formula  space group  case  method  remark  result
cubic Fe2TaSc  Fm-3m, No. 225  (110) face, 8.6 Å thick layer  GGA-PBEsol  doubtful  D(E) averaged from about 0.2 eV below to about 0.2 eV above EF 1.101 states/eV per atom
RuAl  -  (110)-oriented slab, about 8 Å thick, with titanium in place of the outermost aluminum  GGA-PBEsol  -  D(E) averaged from about 0.2 eV below to about 0.2 eV above EF 0.804 states/eV per atom
BaScGeSi  -  (010) film, about 8 Å thick (on the ordered crystal's own axes), with Sn for the outermost Ge  revPBE  -  D(E) averaged from about 0.2 eV below to about 0.2 eV above EF 0.749 states/eV per atom
Ni  -  (111) face, 10.2 Å thick layer  GGA-PBE  -  D(E) averaged from about 0.2 eV below to about 0.2 eV above EF 1.798 states/eV per atom; spin polarisation near the Fermi level -80.97 %; maximum spin magnetic moment on a single atom 0.662 Bohr magnetons
orthorhombic TiZrC2  Pmmn, No. 59  -  LDA  -  D(E) averaged from about 0.2 eV below to about 0.2 eV above EF 0.144 states/eV per atom
tetragonal Mn2Sb  P4/nmm, No. 129  (100) face, 9.7 Å thick layer  GGA-PBEsol  not the ground state  D(E) averaged from about 0.2 eV below to about 0.2 eV above EF 0.970 states/eV per atom; spin polarisation near the Fermi level -22.88 %; maximum spin magnetic moment on a single atom 3.509 Bohr magnetons
hexagonal CuO  P6_3mc, No. 186  (10-10) face, 10.8 Å thick layer  LDA  -  D(E) averaged from about 0.2 eV below to about 0.2 eV above EF 1.028 states/eV per atom
orthorhombic Sn2La  Cmmm, No. 65  (100) face, 4.5 Å thick layer  revPBE  -  D(E) averaged from about 0.2 eV below to about 0.2 eV above EF 0.822 states/eV per atom
hexagonal SnMn3  P6_3/mmc, No. 194  -  LDA  doubtful  D(E) averaged from about 0.2 eV below to about 0.2 eV above EF 1.311 states/eV per atom; spin polarisation near the Fermi level 55.41 %
orthorhombic PtTiSi2  Pmn2_1, No. 31  (100) face, 8.1 Å thick layer  GGA-PBE  -  D(E) averaged from about 0.2 eV below to about 0.2 eV above EF 0.499 states/eV per atom
L12 Ni3Pt  Pm-3m, No. 221  (111) face, 6.3 Å thick layer  LDA  doubtful  D(E) averaged from about 0.2 eV below to about 0.2 eV above EF 2.035 states/eV per atom
FeNiB2  Pmn21  -  GGA-PBEsol  doubtful  D(E) averaged from about 0.2 eV below to about 0.2 eV above EF 0.390 states/eV per atom
tetragonal TaHfC2  P4/mmm, No. 123  (110) face, 6.8 Å thick layer  optB88-vdW  -  D(E) averaged from about 0.2 eV below to about 0.2 eV above EF 0.273 states/eV per atom
B2 WMo  Pm-3m  (110) surface, 17.8 Å film  LDA  -  D(E) averaged from about 0.2 eV below to about 0.2 eV above EF 0.625 states/eV per atom
alpha-MoSi2  -  (001) face, 3.9 Å thick layer  GGA-PBE  -  D(E) averaged from about 0.2 eV below to about 0.2 eV above EF 1.254 states/eV per atom
monoclinic SnZrS2Se2  Pm, No. 6  2D sheet, 2 layers thick  optB88-vdW  -  D(E) averaged from about 0.2 eV below to about 0.2 eV above EF 0.178 states/eV per atom